Simulation summary

We ran HISS on tetragonal Sc2PtAg (#123) (remark: doubtful) and found that its density of electronic states g(E) within roughly 0.2 eV on either side of the Fermi level is 0.446 states/eV per atom.
We ran PBEsol+SOC on cubic BaCoIn3 (#221) (remark: doubtful) and found that its density of electronic states g(E) within roughly 0.2 eV on either side of the Fermi level is 0.587 states/eV per atom.
We ran HSE06 hybrid DFT on Pb7Ge9 (P3m1) and found that its theoretical band-gap energy is 0.00 eV.
We ran GGA-PBEsol on tetragonal CaNiSn3 (#107) (remark: without LO-TO splitting) and found that its highest-frequency Γ mode without LO–TO splitting is 243 1/cm.